{"compound": "ordered PbS0.5Te0.5", "space_group": "C2/m, no. 12", "system": "C2/m order", "method": "DFT (PBE)", "theoretical band gap [eV]": 0.5}
{"compound": "HfSiC2", "space_group": "P63mc", "method": "DFT (PBE)", "theoretical band gap [eV]": 1.1}
{"compound": "BBi4GaSc2", "space_group": "P3m1, no. 156", "method": "DFT (PBE)", "theoretical band gap [eV]": 0.0}
{"compound": "Cs4P2S5", "space_group": "Cm, no. 8", "system": "on the lattice of Cs4V2S5", "method": "hybrid DFT (HSE06)", "theoretical band gap [eV]": 2.8}
{"compound": "O5SbTa", "space_group": "I4mm, no. 107", "method": "HSE06@PBE", "theoretical band gap [eV]": 3.9}
{"compound": "hafnium germanate", "space_group": "P-4m2, no. 115", "method": "HSE06@PBE", "theoretical band gap [eV]": 2.6}
{"compound": "HgS2Sn", "space_group": "P-6m2, no. 187", "method": "rev-vdW-DF2", "theoretical band gap [eV]": 0.0}
{"compound": "AgAuBi2Cd2", "space_group": "R3m, no. 160", "system": "+1% biaxial strain in the (0001) plane", "method": "DFT (PBE)", "theoretical band gap [eV]": 0.0}